| compound | system | method | remark | sieving barrier relative to the upper-side physisorption well [eV] |
|---|---|---|---|---|
| one Xe atom on free-standing monolayer h-BN with a 16-atom hole (four rings, fused as in pyrene) whose 10 rim atoms each carry one H | the relaxed defect's faces differ, one named the top side | RPBE-D3(0) on r2SCAN+rVV10 geometries | r2SCAN+rVV10 missed its lab check on the few such cases measured; partly strain, at r2SCAN+rVV10's lattice constant | 0.065 |